Calculated properties

When ordered Sn0.5Ge0.25Si0.25 (I212121, #24) is calculated with MS1 (remark: doubtful: it includes the strain energy of another functional's geometry), the enthalpy of formation is 0.12 eV atom⁻¹.

When O8Zn2Zr3 (C2/m, #12) is calculated with LDA, the enthalpy of formation is -2.95 eV atom⁻¹.